K2AgPbF6 (space group P21/c) by DFT-r2SCAN → mean Bader basin volume (K) 20.0 Å³, mean Bader basin volume (Ag) 17.1 Å³, mean Bader basin volume (Pb) 18.7 Å³, mean Bader basin volume (F) 16.6 Å³